Relaxed structures from a DFT study of these cases:
- an N vacancy with added O near the interface of Si3N4 on the polar faces of GaN
- an N vacancy near the interface of Si3N4 on the polar faces of GaN

They can include metastable forms and reference structures, such as a clean host or a free molecule. Learned potentials proposed many of the starting structures, and made any amorphous part.

A periodic cell (Ga75H21N145OSi50, net moment 1 μB), relaxed in r2SCAN:
292
Lattice="11.4786 0 0 -0.4415 11.4701 0 -0.2932 -0.2245 23.9293" pbc="T T T"
H 7.196 10.329 0.024
N 10.162 1.222 0.438
N 0.036 6.619 0.548
N 9.19 4.398 0.682
N 1.684 0.43 0.843
N 6.989 1.966 0.796
N 3.839 2.709 0.841
N 0.763 3.555 0.839
N 6.13 4.977 0.755
N 2.164 8.858 0.832
N 10.535 9.632 0.78
N 4.309 11.089 0.791
N 3.055 5.778 0.858
N 8.3 7.355 0.918
N 5.258 8.078 0.889
N 7.409 10.406 1.008
Ga 8.736 2.497 1.243
Ga 10.13 7.837 1.343
Ga 9.225 10.97 1.308
Ga 0.398 1.673 1.362
Ga 5.69 3.174 1.409
Ga 10.953 4.87 1.419
Ga 7.844 5.559 1.449
Ga 4.75 6.261 1.409
Ga 1.783 7.03 1.368
Ga 0.835 10.182 1.385
Ga 6.527 0.28 1.461
Ga 3.37 0.899 1.458
Ga 2.582 4.087 1.46
Ga 3.912 9.337 1.496
Ga 6.993 8.616 1.552
N 0.342 1.756 3.335
N 8.781 2.522 3.263
N 10.955 4.848 3.337
N 1.681 7.104 3.35
N 10.091 7.858 3.306
N 9.203 10.95 3.289
N 6.518 0.214 3.407
N 3.461 0.963 3.406
N 5.641 3.278 3.367
N 2.558 4.021 3.404
N 7.86 5.563 3.371
N 4.8 6.332 3.382
N 3.895 9.377 3.412
N 0.8 10.135 3.359
N 6.985 8.625 3.457
Ga 1.666 0.465 3.983
Ga 10.072 1.253 3.979
Ga 6.998 2.015 3.959
Ga 3.887 2.753 4.025
Ga 0.79 3.528 3.992
Ga 9.197 4.285 3.977
Ga 6.087 5.048 4.02
Ga 3.011 5.825 3.988
Ga -0.064 6.619 4.015
Ga 8.334 7.349 4.011
Ga 2.107 8.876 4.021
Ga 10.512 9.661 3.968
Ga 7.438 10.44 4.001
Ga 5.213 8.098 4.061
Ga 4.328 11.17 4.057
N 10.06 1.256 5.938
N 6.98 2.018 5.929
N 0.787 3.551 5.945
N 9.191 4.308 5.929
N 10.498 9.675 5.926
N 1.661 0.489 5.952
N 3.877 2.779 5.973
N 6.088 5.065 5.964
N 2.997 5.843 5.955
N -0.084 6.617 5.962
N 8.314 7.372 5.953
N 5.197 8.125 5.997
N 2.106 8.905 5.968
N 7.421 10.438 5.952
N 4.316 11.183 5.998
Ga 6.531 0.238 6.594
Ga 3.423 0.999 6.607
Ga 0.346 1.772 6.595
Ga 8.735 2.527 6.578
Ga 5.647 3.277 6.593
Ga 2.553 4.061 6.601
Ga 10.955 4.827 6.588
Ga 7.857 5.583 6.566
Ga 4.758 6.332 6.614
Ga 1.689 7.125 6.61
Ga 10.073 7.903 6.593
Ga 6.974 8.651 6.581
Ga 3.863 9.4 6.625
Ga 0.78 10.18 6.606
Ga 9.182 10.944 6.589
N 8.721 2.547 8.529
N 5.634 3.281 8.544
N 10.961 4.849 8.541
N 7.845 5.604 8.503
N 10.067 7.935 8.539
N 6.954 8.661 8.527
N 9.161 10.959 8.541
N 6.507 0.237 8.554
N 3.418 1.016 8.554
N 0.338 1.796 8.555
N 2.55 4.076 8.561
N 4.755 6.334 8.566
N 1.689 7.155 8.561
N 3.845 9.399 8.571
N 0.768 10.195 8.57
Ga 9.177 4.346 9.127
Ga 8.297 7.391 9.127
Ga 1.657 0.51 9.21
Ga 10.048 1.273 9.167
Ga 6.959 2.019 9.181
Ga 3.863 2.796 9.213
Ga 0.801 3.571 9.224
Ga 6.096 5.058 9.168
Ga 2.977 5.858 9.225
Ga -0.082 6.656 9.151
Ga 5.19 8.13 9.167
Ga 10.485 9.721 9.237
Ga 7.397 10.437 9.178
Ga 4.278 11.188 9.177
Ga 2.08 8.938 9.268
N 8.303 7.41 11.046
N 1.643 0.551 11.138
N 10.02 1.292 11.107
N 9.179 4.389 11.054
N 6.109 5.025 11.122
N -0.074 6.707 11.078
N 5.186 8.104 11.115
N 7.362 10.434 11.146
N 4.229 11.149 11.114
N 6.962 2.001 11.151
N 3.86 2.809 11.17
N 0.802 3.608 11.218
N 2.961 5.886 11.18
N 10.435 9.784 11.222
N 2.046 8.983 11.263
Ga 6.424 0.202 11.716
Ga 8.743 2.609 11.684
Ga 10.943 4.934 11.653
Ga 7.846 5.653 11.73
Ga 4.766 6.294 11.731
Ga 10.057 7.952 11.724
Ga 6.96 8.625 11.716
Ga 3.401 1.008 11.824
Ga 0.309 1.8 11.792
Ga 5.633 3.246 11.771
Ga 3.868 9.349 11.792
Ga 9.063 11.046 11.817
Ga 2.577 4.112 11.929
Ga 1.648 7.175 11.863
Ga 0.702 10.327 11.988
H 0.192 1.602 13.334
H 3.516 1.03 13.402
N 8.954 2.952 13.54
N 6.093 0.015 13.559
N 10.827 5.224 13.598
N 8.108 5.776 13.646
N 5.025 6.095 13.622
N 10.013 7.841 13.629
N 6.997 8.282 13.606
N 2.961 4.28 13.808
N 1.404 7.275 13.806
N 4.073 8.655 13.846
N 9.025 -0.027 13.896
N 5.585 3.113 13.874
H 0.024 4.556 14.004
H 6.563 3.369 14.064
Si 9.178 4.568 14.09
Si 8.422 7.421 14.153
Si 5.525 7.592 14.227
H 4.281 9.588 14.232
Si -0.206 6.865 14.289
H 0.473 2.656 14.415
Si 4.57 4.633 14.364
H 9.31 10.911 14.421
Si 0.698 10.733 14.487
Si 5.656 1.33 14.635
Si 6.969 11.148 14.605
Si 8.87 1.694 14.687
Si 2.498 8.236 14.723
O 1.943 9.753 14.82
N 0.585 3.372 15.139
N 7.304 1.35 15.292
Si 2.209 3.859 15.277
N 1.55 0.695 15.426
N 10.783 10.52 15.58
N 10.158 1.772 15.846
N 3.392 2.66 15.826
N 9.245 4.279 15.75
N 4.705 0.414 15.928
N 5.759 7.591 15.935
N 8.511 7.835 15.86
N 6.628 10.141 15.922
N -0.353 6.758 16.03
N 4.718 4.781 16.093
Si -0.056 0.707 16.22
Si 3.029 1.078 16.247
Si 10.658 3.399 16.164
H 9.093 5.055 16.382
N 1.984 5.199 16.419
N 2.879 7.867 16.369
Si 7.09 8.56 16.452
Si 9.841 7.551 16.904
Si 5.324 10.822 16.934
Si 4.543 3.277 16.977
Si 4.493 7.83 17.001
H 6.467 2.043 17.09
Si 3.482 5.354 17.228
Si 0.533 5.707 17.165
Si -0.229 10.13 17.217
N 1.443 10.128 17.38
N -0.376 4.159 17.61
N 4.354 9.5 17.569
N 5.722 2.326 17.731
Si 2.649 9.082 17.724
H 6.855 5.994 17.841
N -0.177 0.247 17.906
N 2.561 1.33 17.883
N 10.381 8.884 17.897
N 9.436 6.395 18.094
N 6.895 0.082 18.186
N 3.514 3.946 18.196
N 4.191 6.593 18.175
N 7.134 8.727 18.165
H 2.137 0.528 18.325
H 8.787 2.088 18.607
N 0.654 6.702 18.614
Si 7.966 5.943 18.801
Si 2.686 2.676 18.922
Si 7.414 10.32 18.894
Si 10.095 3.836 19.049
N 9.679 2.154 19.094
Si 5.937 1.23 19.159
N 8.389 4.376 19.345
Si 10.401 0.629 19.365
Si 10.605 6.467 19.38
N 2.23 8.746 19.44
N 9.026 10.618 19.491
Si 10.172 9.256 19.601
Si 6.545 8.085 19.738
Si 4.338 6.209 19.884
N 5.005 -0.124 19.962
N 1.332 2.975 19.974
Si 1.646 7.185 19.997
N 3.856 2.238 20.087
N 10.963 4.926 20.076
N 5.475 4.838 20.195
N 2.611 5.787 20.309
N 7.54 6.817 20.252
N 9.938 7.741 20.305
N 4.946 7.875 20.321
N 6.678 9.715 20.331
N 6.436 2.415 20.384
Si 7.146 3.984 20.446
N 2.178 0.273 20.517
Si 1.155 4.593 20.629
N 0.026 9.841 20.57
Si 1.765 10.018 20.611
Si 3.808 0.696 20.801
Si 4.926 3.303 20.759
Si 4.821 9.692 20.834
N 11.014 0.892 21.114
Si 1.153 1.548 21.057
H -0.346 10.655 21.08
Si 8.737 7.342 21.466
H 0.196 8.187 21.523
N 0.731 7.32 21.585
N 3.176 9.844 21.714
Si 7.301 10.059 21.928
N 8.392 0.251 22.136
N 7.381 4.265 22.181
N 0.791 4.79 22.333
N 8.244 8.709 22.326
N 4.525 3.601 22.407
N 9.573 5.992 22.357
N 5.569 10.125 22.425
H 7.586 0.794 22.468
N 4.105 0.917 22.476
Si 9.826 1.228 22.482
N 1.686 2.261 22.543
N 10.134 3.001 22.513
H 5.506 6.093 22.549
Si -0.144 6.2 22.663
Si 8.985 4.368 22.837
Si 5.795 4.697 22.932
Si 0.39 3.315 23.047
Si 4.083 10.81 22.975
Si 3.437 2.378 23.051
H 1.932 8.632 23.74
H 10.168 9.388 23.688
H 7.955 7.296 23.837
H 5 7.91 23.799

A periodic cell (Ga75H21N145OSi50, charge -1), relaxed in r2SCAN:
292
Lattice="11.4786 0 0 -0.4415 11.4701 0 -0.2932 -0.2245 23.9293" pbc="T T T"
H 7.197 10.33 0.023
N 10.163 1.226 0.441
N 0.036 6.621 0.552
N 9.192 4.401 0.681
N 6.992 1.969 0.803
N 3.842 2.713 0.842
N 0.764 3.557 0.841
N 6.133 4.98 0.754
N 2.165 8.859 0.832
N 10.537 9.634 0.781
N 4.313 11.091 0.791
N 1.686 0.432 0.853
N 3.056 5.778 0.866
N 8.301 7.358 0.917
N 5.26 8.079 0.889
N 7.411 10.409 1.008
Ga 8.742 2.498 1.238
Ga 10.132 7.838 1.341
Ga 9.226 10.974 1.305
Ga 0.398 1.676 1.361
Ga 5.691 3.177 1.407
Ga 10.954 4.873 1.416
Ga 7.847 5.561 1.446
Ga 4.753 6.262 1.407
Ga 1.783 7.032 1.366
Ga 0.837 10.182 1.385
Ga 6.528 0.281 1.459
Ga 3.375 0.901 1.455
Ga 2.583 4.086 1.46
Ga 6.994 8.618 1.549
Ga 3.914 9.341 1.493
N 0.343 1.756 3.338
N 8.782 2.522 3.264
N 10.956 4.847 3.337
N 10.092 7.858 3.306
N 9.203 10.95 3.29
N 6.518 0.213 3.408
N 3.463 0.962 3.407
N 5.642 3.277 3.369
N 2.56 4.019 3.406
N 7.861 5.563 3.37
N 4.802 6.332 3.382
N 1.683 7.104 3.35
N 3.896 9.377 3.412
N 0.801 10.134 3.36
N 6.985 8.625 3.456
Ga 1.668 0.465 3.983
Ga 10.073 1.253 3.98
Ga 6.999 2.014 3.96
Ga 3.888 2.751 4.029
Ga 0.791 3.528 3.994
Ga 9.198 4.284 3.977
Ga 6.088 5.047 4.02
Ga 3.012 5.824 3.987
Ga -0.062 6.619 4.014
Ga 8.335 7.349 4.009
Ga 2.108 8.875 4.023
Ga 10.513 9.66 3.968
Ga 7.438 10.44 4.002
Ga 5.213 8.097 4.061
Ga 4.329 11.169 4.059
N 10.061 1.254 5.94
N 6.979 2.012 5.933
N 0.788 3.548 5.947
N 9.192 4.305 5.929
N 8.313 7.368 5.949
N 10.498 9.673 5.926
N 1.663 0.487 5.954
N 3.877 2.774 5.979
N 6.088 5.06 5.963
N 2.997 5.839 5.954
N -0.083 6.614 5.96
N 5.196 8.122 5.996
N 2.106 8.902 5.968
N 7.419 10.436 5.953
N 4.316 11.18 6
Ga 6.528 0.233 6.604
Ga 3.426 0.993 6.618
Ga 0.348 1.769 6.599
Ga 8.734 2.525 6.581
Ga 5.647 3.273 6.598
Ga 2.554 4.06 6.607
Ga 10.956 4.825 6.59
Ga 7.857 5.58 6.566
Ga 4.757 6.328 6.616
Ga 1.69 7.122 6.617
Ga 10.074 7.9 6.592
Ga 6.973 8.647 6.581
Ga 3.862 9.396 6.632
Ga 0.781 10.177 6.611
Ga 9.181 10.941 6.589
N 8.717 2.543 8.534
N 5.635 3.273 8.549
N 10.961 4.845 8.539
N 7.843 5.599 8.5
N 10.067 7.929 8.533
N 6.954 8.655 8.523
N 9.158 10.956 8.539
N 6.501 0.228 8.569
N 3.423 1.004 8.567
N 0.338 1.793 8.557
N 2.552 4.072 8.566
N 4.753 6.325 8.562
N 1.691 7.151 8.562
N 3.843 9.391 8.572
N 0.768 10.193 8.57
Ga 9.178 4.347 9.13
Ga 8.296 7.386 9.13
Ga 1.656 0.506 9.222
Ga 10.047 1.269 9.167
Ga 6.957 2.013 9.188
Ga 3.861 2.79 9.222
Ga 0.802 3.57 9.232
Ga 6.094 5.054 9.173
Ga 2.978 5.857 9.242
Ga -0.08 6.654 9.158
Ga 5.187 8.12 9.175
Ga 10.485 9.713 9.235
Ga 7.398 10.425 9.178
Ga 4.271 11.164 9.209
Ga 2.079 8.934 9.29
N 8.302 7.403 11.042
N 1.645 0.556 11.146
N 10.015 1.287 11.104
N 9.18 4.388 11.051
N 6.112 5.009 11.119
N -0.077 6.705 11.077
N 5.193 8.084 11.099
N 6.959 1.987 11.174
N 3.859 2.8 11.175
N 0.802 3.611 11.217
N 2.962 5.885 11.194
N 10.423 9.776 11.203
N 7.359 10.425 11.152
N 4.23 11.11 11.157
N 2.031 8.986 11.257
Ga 6.425 0.192 11.673
Ga 8.75 2.614 11.685
Ga 10.945 4.94 11.664
Ga 7.841 5.651 11.739
Ga 10.053 7.947 11.731
Ga 6.951 8.605 11.723
Ga 3.403 0.997 11.833
Ga 0.308 1.804 11.799
Ga 5.626 3.245 11.781
Ga 4.769 6.288 11.763
Ga 9.067 11.035 11.805
Ga 2.576 4.113 11.943
Ga 1.643 7.184 11.893
Ga 3.845 9.263 11.894
Ga 0.678 10.328 12.014
H 0.142 1.637 13.33
H 3.603 1.048 13.414
N 8.942 2.97 13.535
N 6.045 -0.034 13.609
N 10.829 5.239 13.6
N 8.115 5.788 13.642
N 5.113 6.043 13.628
N 9.998 7.855 13.63
N 6.981 8.297 13.612
N 4.058 8.566 13.748
H 4.906 10.684 13.673
N 2.975 4.26 13.817
N 1.392 7.317 13.81
N 9.01 -0.027 13.905
N 5.581 3.085 13.883
H 0.026 4.575 14.018
H 6.562 3.334 14.066
Si 9.185 4.588 14.092
Si 8.408 7.435 14.158
Si 5.459 7.622 14.209
Si -0.199 6.897 14.293
H 0.475 2.653 14.438
Si 4.585 4.628 14.371
H 9.312 10.909 14.413
Si 0.679 10.753 14.474
O 1.99 9.834 14.649
Si 5.573 1.367 14.714
Si 8.867 1.71 14.671
Si 2.568 8.322 14.657
Si 6.994 11.136 14.675
N 0.576 3.392 15.138
N 7.275 1.344 15.219
N 1.49 0.77 15.344
Si 2.216 3.832 15.286
N 10.791 10.509 15.592
N 10.131 1.782 15.84
N 3.389 2.596 15.832
N 9.24 4.29 15.752
N 5.724 7.601 15.931
N 8.507 7.839 15.868
N 4.686 0.387 15.954
N -0.353 6.764 16.029
N 6.628 10.135 15.956
N 4.714 4.738 16.099
Si -0.084 0.696 16.196
Si 10.652 3.405 16.167
Si 2.942 1.002 16.276
N 2.855 7.943 16.341
H 9.106 5.077 16.375
N 1.995 5.194 16.412
Si 7.069 8.532 16.461
Si 9.864 7.592 16.904
Si 4.515 3.241 16.987
Si 4.445 7.859 16.99
Si 5.303 10.797 16.966
H 6.473 2.055 17.118
Si 3.492 5.346 17.224
Si 0.545 5.716 17.156
Si -0.087 10.16 17.239
N 1.549 10.3 17.337
N -0.378 4.165 17.61
N 4.367 9.496 17.629
N 5.713 2.316 17.745
Si 2.612 9.163 17.729
H 6.862 6.012 17.843
N -0.178 0.275 17.893
N 2.519 1.356 17.904
N 10.466 8.905 17.89
N 9.446 6.425 18.09
N 6.906 0.083 18.191
N 3.508 3.943 18.202
N 4.177 6.596 18.16
N 7.148 8.718 18.172
H 2.126 0.543 18.361
N 0.673 6.684 18.615
H 8.761 2.106 18.668
Si 7.981 5.962 18.794
Si 2.669 2.69 18.936
Si 7.428 10.315 18.891
Si 10.099 3.845 19.049
N 9.675 2.166 19.11
Si 5.95 1.222 19.168
Si 10.408 0.635 19.339
N 8.389 4.389 19.335
Si 10.62 6.478 19.372
N 2.244 8.727 19.456
N 9.038 10.619 19.484
Si 10.202 9.266 19.58
Si 6.549 8.084 19.738
Si 4.331 6.218 19.868
N 5.014 -0.111 19.974
N 1.319 2.983 19.99
Si 1.669 7.193 19.991
N 3.84 2.25 20.105
N 10.957 4.936 20.083
N 5.475 4.846 20.193
N 2.615 5.78 20.321
N 7.551 6.82 20.256
N 9.951 7.755 20.297
N 4.956 7.87 20.327
N 6.684 9.716 20.33
N 6.437 2.426 20.383
Si 7.143 4.002 20.434
N 2.182 0.272 20.533
Si 1.154 4.606 20.63
N 0.034 9.848 20.576
Si 1.773 10.006 20.589
Si 3.808 0.702 20.807
Si 4.925 3.311 20.755
Si 4.821 9.688 20.831
N 11.016 0.896 21.117
Si 1.155 1.546 21.061
H -0.338 10.66 21.084
Si 8.75 7.355 21.457
H 0.207 8.192 21.524
N 0.737 7.321 21.592
N 3.187 9.85 21.718
Si 7.307 10.06 21.923
N 8.396 0.255 22.135
N 7.385 4.273 22.177
N 0.792 4.795 22.339
N 8.252 8.713 22.331
N 4.532 3.607 22.41
N 9.576 6.002 22.361
N 5.579 10.126 22.428
H 7.588 0.8 22.457
N 4.114 0.923 22.484
Si 9.832 1.232 22.467
N 10.136 3.006 22.517
N 1.689 2.263 22.551
H 5.51 6.101 22.552
Si -0.141 6.207 22.658
Si 8.988 4.377 22.83
Si 5.801 4.702 22.926
Si 3.442 2.383 23.048
Si 0.393 3.319 23.046
Si 4.089 10.811 22.969
H 1.932 8.634 23.739
H 10.168 9.39 23.689
H 7.96 7.301 23.835
H 5.001 7.913 23.798

A periodic cell (Ga75H21N145OSi50, charge -1), relaxed in r2SCAN:
292
Lattice="11.4786 0 0 -0.4415 11.4701 0 -0.2932 -0.2245 23.9293" pbc="T T T"
H 7.193 10.333 0.018
N 10.166 1.224 0.435
N 0.039 6.619 0.547
N 9.194 4.399 0.675
N 6.135 4.98 0.746
N 1.688 0.431 0.846
N 6.994 1.968 0.797
N 3.844 2.712 0.835
N 0.766 3.555 0.835
N 2.167 8.858 0.826
N 10.538 9.632 0.774
N 4.316 11.089 0.787
N 3.058 5.779 0.859
N 8.303 7.357 0.911
N 5.262 8.079 0.883
N 7.412 10.408 1.002
Ga 8.744 2.498 1.232
Ga 10.133 7.836 1.335
Ga 9.228 10.973 1.298
Ga 3.377 0.901 1.448
Ga 0.399 1.675 1.355
Ga 5.694 3.178 1.399
Ga 10.957 4.871 1.41
Ga 7.849 5.56 1.439
Ga 4.755 6.261 1.399
Ga 1.785 7.032 1.361
Ga 0.838 10.181 1.378
Ga 6.53 0.281 1.454
Ga 2.585 4.086 1.452
Ga 6.996 8.617 1.543
Ga 3.916 9.339 1.488
N 0.343 1.757 3.331
N 8.783 2.523 3.257
N 10.957 4.848 3.331
N 1.683 7.105 3.345
N 10.092 7.859 3.301
N 9.204 10.95 3.282
N 6.519 0.214 3.402
N 3.463 0.964 3.4
N 5.643 3.279 3.361
N 2.56 4.021 3.398
N 7.862 5.564 3.364
N 4.803 6.333 3.375
N 6.986 8.626 3.449
N 3.897 9.377 3.406
N 0.801 10.135 3.353
Ga 1.668 0.466 3.975
Ga 10.073 1.254 3.973
Ga 7 2.017 3.952
Ga 3.889 2.754 4.018
Ga 0.791 3.529 3.986
Ga 9.198 4.286 3.971
Ga 6.089 5.05 4.014
Ga 3.013 5.826 3.981
Ga -0.062 6.62 4.009
Ga 8.335 7.35 4.005
Ga 2.108 8.877 4.017
Ga 10.513 9.661 3.962
Ga 7.439 10.44 3.995
Ga 5.214 8.099 4.056
Ga 4.329 11.171 4.051
N 1.66 0.489 5.945
N 10.059 1.256 5.931
N 6.979 2.018 5.922
N 0.786 3.551 5.939
N 9.19 4.309 5.923
N 2.997 5.843 5.949
N 8.312 7.372 5.946
N 10.497 9.675 5.92
N 7.419 10.437 5.945
N 3.877 2.779 5.967
N 6.087 5.066 5.958
N -0.085 6.617 5.955
N 5.196 8.125 5.992
N 2.105 8.906 5.962
N 4.315 11.183 5.992
Ga 6.53 0.238 6.591
Ga 3.422 0.999 6.603
Ga 0.345 1.772 6.591
Ga 8.734 2.528 6.574
Ga 5.647 3.277 6.59
Ga 2.553 4.062 6.597
Ga 10.954 4.827 6.585
Ga 7.856 5.583 6.563
Ga 4.757 6.332 6.612
Ga 1.688 7.126 6.609
Ga 10.072 7.903 6.589
Ga 6.973 8.651 6.578
Ga 3.862 9.4 6.624
Ga 0.779 10.18 6.604
Ga 9.18 10.944 6.585
N 6.504 0.235 8.549
N 3.415 1.016 8.547
N 0.333 1.796 8.547
N 8.717 2.547 8.523
N 5.632 3.281 8.539
N 10.958 4.849 8.535
N 7.842 5.603 8.499
N 10.064 7.934 8.531
N 6.95 8.661 8.523
N 9.155 10.959 8.533
N 2.547 4.077 8.555
N 4.752 6.333 8.562
N 1.687 7.156 8.557
N 3.842 9.398 8.566
N 0.764 10.196 8.564
Ga 9.174 4.346 9.127
Ga 8.293 7.39 9.128
Ga 1.653 0.511 9.209
Ga 10.042 1.272 9.165
Ga 6.955 2.017 9.181
Ga 3.86 2.796 9.211
Ga 0.798 3.572 9.222
Ga 6.093 5.057 9.169
Ga 2.973 5.859 9.228
Ga -0.084 6.657 9.151
Ga 5.186 8.129 9.17
Ga 10.479 9.721 9.235
Ga 7.394 10.436 9.181
Ga 4.274 11.185 9.178
Ga 2.075 8.94 9.277
N 8.298 7.407 11.043
N 1.636 0.558 11.129
N 10.01 1.29 11.099
N 6.955 1.997 11.146
N 9.176 4.388 11.05
N 6.106 5.021 11.12
N -0.078 6.707 11.074
N 5.181 8.101 11.113
N 7.354 10.431 11.144
N 4.223 11.145 11.11
N 3.855 2.808 11.162
N 0.798 3.612 11.207
N 2.957 5.886 11.181
N 10.42 9.782 11.207
N 2.038 8.989 11.261
Ga 6.416 0.198 11.721
Ga 8.736 2.608 11.686
Ga 10.94 4.936 11.655
Ga 7.842 5.652 11.735
Ga 4.762 6.291 11.738
Ga 10.053 7.952 11.724
Ga 6.954 8.621 11.723
Ga 3.394 1.006 11.823
Ga 0.301 1.804 11.788
Ga 5.627 3.241 11.776
Ga 3.859 9.345 11.808
Ga 9.055 11.044 11.823
Ga 2.572 4.109 11.932
Ga 1.643 7.183 11.87
Ga 0.674 10.342 12.009
H 0.155 1.634 13.322
H 3.534 1.038 13.396
N 8.932 2.954 13.54
N 6.082 -0.002 13.558
N 10.824 5.221 13.594
N 8.108 5.777 13.646
N 5.026 6.08 13.625
N 10.013 7.836 13.624
N 6.995 8.271 13.608
N 2.96 4.257 13.807
N 1.407 7.275 13.806
N 4.087 8.642 13.835
N 9.017 -0.033 13.896
N 5.577 3.098 13.861
H 0.017 4.55 14.011
H 6.556 3.342 14.06
Si 9.175 4.568 14.092
Si 8.426 7.421 14.159
Si 5.523 7.579 14.237
H 4.297 9.575 14.221
Si -0.2 6.865 14.289
H 0.472 2.646 14.433
Si 4.568 4.614 14.362
H 9.305 10.911 14.425
Si 0.683 10.75 14.474
Si 5.621 1.306 14.641
Si 6.959 11.142 14.61
Si 8.852 1.694 14.689
Si 2.493 8.269 14.717
O 1.98 9.796 14.656
N 0.573 3.387 15.133
N 1.503 0.756 15.345
N 7.284 1.342 15.286
Si 2.21 3.828 15.281
N 10.799 10.501 15.59
N 10.139 1.772 15.839
N 3.378 2.609 15.828
N 9.243 4.284 15.752
N 4.687 0.384 15.931
N 5.743 7.589 15.945
N 8.518 7.838 15.863
N 6.625 10.131 15.923
N -0.343 6.757 16.025
N 4.719 4.74 16.087
Si -0.075 0.689 16.195
Si 10.653 3.395 16.165
Si 2.966 1.012 16.257
H 9.11 5.071 16.376
N 1.997 5.189 16.41
N 2.857 7.916 16.363
Si 7.086 8.55 16.455
Si 9.871 7.586 16.903
Si 5.314 10.803 16.939
Si 4.523 3.234 16.971
Si 4.458 7.847 17.003
H 6.457 2.021 17.083
Si 3.497 5.335 17.222
Si 0.549 5.705 17.159
Si -0.087 10.151 17.238
N 1.547 10.271 17.339
N -0.374 4.158 17.607
N 4.373 9.491 17.61
N 5.716 2.303 17.73
Si 2.621 9.158 17.75
H 6.869 6.006 17.837
N -0.17 0.267 17.892
N 2.537 1.34 17.892
N 10.464 8.899 17.889
N 9.453 6.417 18.085
N 6.909 0.073 18.183
N 3.519 3.933 18.196
N 4.187 6.583 18.161
N 7.157 8.72 18.166
H 2.148 0.522 18.343
H 8.782 2.096 18.627
N 0.679 6.68 18.613
Si 7.987 5.956 18.79
Si 2.678 2.677 18.924
Si 7.433 10.314 18.888
Si 10.103 3.837 19.046
N 9.678 2.158 19.105
Si 5.955 1.217 19.153
Si 10.414 0.63 19.336
N 8.395 4.383 19.332
Si 10.625 6.471 19.37
N 2.257 8.718 19.466
N 9.044 10.614 19.482
Si 10.205 9.26 19.579
Si 6.556 8.082 19.732
Si 4.339 6.209 19.87
N 5.018 -0.118 19.967
N 1.325 2.975 19.979
Si 1.674 7.184 19.993
N 3.842 2.244 20.102
N 10.964 4.928 20.079
N 5.482 4.84 20.19
N 7.557 6.817 20.249
N 2.622 5.772 20.318
N 9.957 7.748 20.295
N 4.963 7.866 20.321
N 6.69 9.712 20.326
N 6.44 2.419 20.373
Si 7.148 3.993 20.428
N 2.188 0.265 20.53
Si 1.161 4.596 20.624
N 0.039 9.841 20.576
Si 1.779 10 20.594
Si 4.93 3.303 20.748
Si 3.814 0.696 20.802
Si 4.828 9.685 20.828
N 11.021 0.893 21.112
Si 1.161 1.541 21.054
H -0.333 10.656 21.079
Si 8.755 7.349 21.453
H 0.214 8.187 21.521
N 0.742 7.316 21.59
N 3.193 9.844 21.72
Si 7.313 10.055 21.919
N 8.401 0.25 22.131
N 7.389 4.266 22.171
N 0.797 4.79 22.333
N 8.258 8.708 22.327
N 4.536 3.603 22.403
N 9.58 5.996 22.355
N 5.585 10.122 22.425
H 7.593 0.794 22.455
N 4.12 0.92 22.479
Si 9.836 1.228 22.462
N 1.693 2.259 22.544
N 10.14 3.002 22.511
H 5.515 6.098 22.544
Si -0.137 6.201 22.653
Si 8.992 4.372 22.824
Si 5.804 4.699 22.918
Si 3.446 2.38 23.041
Si 0.397 3.314 23.04
Si 4.096 10.809 22.966
H 1.936 8.633 23.733
H 10.169 9.387 23.682
H 7.962 7.302 23.828
H 5.003 7.915 23.792
